Computed values

* Pd8Cu (I4/mmm): r²SCAN elastic constant (C11) 261 GPa, elastic constant (C12) 106 GPa, elastic constant (C13) 160 GPa, elastic constant (C33) 218 GPa, elastic constant (C44) 80.4 GPa, elastic constant (C66) 29.3 GPa
* CaSn2 (R-3m): r²SCAN elastic constant (C11) 78.0 GPa, elastic constant (C12) 23.0 GPa, elastic constant (C13) 22.0 GPa, elastic constant (C33) 78.7 GPa, elastic constant (C44) 30.3 GPa, elastic constant (C14) 1.8 GPa
* Ba2Mn2As2O (C2/m): r²SCAN elastic constant (C46) 6.1 GPa
* EuHI (P4/nmm): r2SCAN+rVV10 elastic constant (C11) 69.5 GPa, elastic constant (C12) 15.7 GPa, elastic constant (C13) 19.2 GPa, elastic constant (C33) 17.3 GPa, elastic constant (C44) 20.7 GPa, elastic constant (C66) 27.7 GPa
* Ba4GaSbO8 (Cmmm): r²SCAN elastic constant (C44) 40.7 GPa, elastic constant (C55) 45.0 GPa, elastic constant (C66) 40.1 GPa
* BaZn2F6 (P-31m): r²SCAN elastic constant (C11) 103 GPa, elastic constant (C12) 59.8 GPa, elastic constant (C13) 50.6 GPa, elastic constant (C33) 81.1 GPa, elastic constant (C44) 30.7 GPa, elastic constant (C15) 13.4 GPa
* Ni5CuAl6 (Cmmm): r²SCAN elastic constant (C11) 315 GPa, elastic constant (C12) 52.9 GPa, elastic constant (C13) 144 GPa, elastic constant (C22) 315 GPa, elastic constant (C23) 142 GPa, elastic constant (C33) 225 GPa
* BaSrMgSbAs (Cmc21): r2SCAN+rVV10 elastic constant (C44) 15.3 GPa, elastic constant (C55) 32.3 GPa, elastic constant (C66) 25.5 GPa
* TaCoB2 (Pnma): r²SCAN elastic constant (C44) 230 GPa, elastic constant (C55) 165 GPa, elastic constant (C66) 222 GPa
* Nb3VSe6 (P6322): r²SCAN elastic constant (C11) 176 GPa, elastic constant (C12) 46.3 GPa, elastic constant (C13) 40.5 GPa, elastic constant (C33) 131 GPa, elastic constant (C44) 64.7 GPa
* Hg4CdAs2I4 (P21): r2SCAN+rVV10 elastic constant (C11) 34.4 GPa, elastic constant (C12) 21.0 GPa, elastic constant (C13) 27.9 GPa, elastic constant (C22) 36.5 GPa, elastic constant (C23) 24.8 GPa, elastic constant (C33) 45.5 GPa
* C6H12O14P2Zn (P-1): r2SCAN+rVV10 elastic constant (C11) 47.3 GPa, elastic constant (C12) 21.2 GPa, elastic constant (C13) 24.2 GPa, elastic constant (C22) 80.5 GPa, elastic constant (C23) 17.9 GPa, elastic constant (C33) 39.2 GPa
* Y2IrPd3In2 (P3m1): r²SCAN elastic constant (C11) 177 GPa, elastic constant (C12) 103 GPa, elastic constant (C13) 84.8 GPa, elastic constant (C33) 155 GPa, elastic constant (C44) 35.8 GPa, elastic constant (C14) -0.6 GPa
* Ca2TiIr4Si3 (P-4m2): r²SCAN elastic constant (C11) 235 GPa, elastic constant (C12) 131 GPa, elastic constant (C13) 117 GPa, elastic constant (C33) 236 GPa, elastic constant (C44) 60.7 GPa, elastic constant (C66) 103 GPa
* FeTiSbO6 (P42nm): r2SCAN+U elastic constant (C11) 274 GPa, elastic constant (C12) 179 GPa, elastic constant (C13) 154 GPa, elastic constant (C33) 444 GPa, elastic constant (C44) 111 GPa, elastic constant (C66) 211 GPa
* C22H26CdN4O6 (C2): r2SCAN+rVV10 elastic constant (C44) 0.4 GPa, elastic constant (C55) 8.0 GPa, elastic constant (C66) 6.6 GPa, elastic constant (C15) -5.0 GPa, elastic constant (C25) -5.0 GPa, elastic constant (C35) 0.0 GPa